Calculated properties

- ordered Hg0.5Cd0.5S in P63mc: DFT (PBEsol) enthalpy of formation -0.4 eV per atom